Calculated properties

We ran r2SCAN+rVV10 on BaAg$_2$Te$_2$ in P-3m1 (remark: elastically unstable) and found that its density is 6.57 g/cm³. We ran r2SCAN meta-GGA on BaCu$_3$Rh$_4$O$_{12}$ in Im-3 and found that its density is 7.45 g/cm³. We ran r2SCAN+rVV10 on Ba$_2$InO in Cmcm (remark: elastically unstable) and found that its density is 5.86 g/cm³. We ran r2SCAN meta-GGA on MgIn$_5$ in P4/mmm and found that its density is 6.58 g/cm³. When Ba$_2$Pd$_3$PtSn$_4$ in P-4m2 is calculated with r2SCAN meta-GGA, the density is 8.57 g/cm³. We ran r2SCAN+U on YTiF6 in Immm and found that its density is 2.91 g/cm³. We ran r2SCAN meta-GGA on La$_2$TiO$_5$ in Pnma and found that its density is 5.44 g/cm³. When it is measured, the density is 5500 kg/m³. We ran r2SCAN meta-GGA on LaRh$_2$Bi$_2$ in P4/nmm and found that its density is 10.7 g/cm³. We ran r2SCAN+U on ZnCoP$_2$O$_7$ in C2 and found that its density is 4.17 g/cm³. We ran r2SCAN+rVV10 on PtPS in Pbcn (remark: elastically unstable) and found that its density is 7.70 g/cm³. We ran r2SCAN meta-GGA on AgIrF5 in C2/c and found that its density is 6.35 g/cm³. When LaBi$_2$O$_4$F in P4/mmm is calculated with r2SCAN meta-GGA (remark: elastically unstable), the density is 7.99 g/cm³. When Y$_3$Ni$_{11}$Ge$_4$ in P6$_3$/mmc is calculated with r2SCAN meta-GGA, the density is 7.94 g/cm³. We ran r2SCAN+U on ferberite (FeWO4) in P2/c and found that its density is 7.45 g/cm³. Experimentally, FeWO4 (P2/c) has a density of 7.5 g/cm³ (ferberite, natural mineral). We ran r2SCAN meta-GGA on BaSn$_2$O$_3$ in Pnn2 and found that its density is 5.47 g/cm³. When La$_2$Pt$_3$CuSb$_4$ in P-4m2 is calculated with r2SCAN meta-GGA, the density is 10.3 g/cm³. When CsNiPO$_4$·6H$_2$O in F-43m is calculated with r2SCAN+U (remark: elastically unstable), the density is 2.63 g/cm³. We ran r2SCAN meta-GGA on CuPtO4 in I41md and found that its density is 8.71 g/cm³. We ran r2SCAN meta-GGA on Ba$_2$ZrTiS$_6$ in R-3m and found that its density is 4.13 g/cm³. We ran r2SCAN+U on Mo$_9$O$_{25}$ in Pc and found that its density is 4.02 g/cm³. When K(UO$_2$)$_2$(C$_2$O$_4$)$_2$(OH)·2H$_2$O in P2$_1$/m is calculated with r2SCAN+U, the density is 3.71 g/cm³. When Mg$_{30}$CoFeO$_{32}$ in P4/mmm is calculated with r2SCAN+U, the density is 3.77 g/cm³. When Sr$_2$PdAu$_3$Sb$_4$ in P-4m2 is calculated with r2SCAN+rVV10, the density is 9.08 g/cm³. When Ag$_2$Zn$_7$Al$_2$ in C2/m is calculated with r2SCAN meta-GGA, the density is 6.97 g/cm³.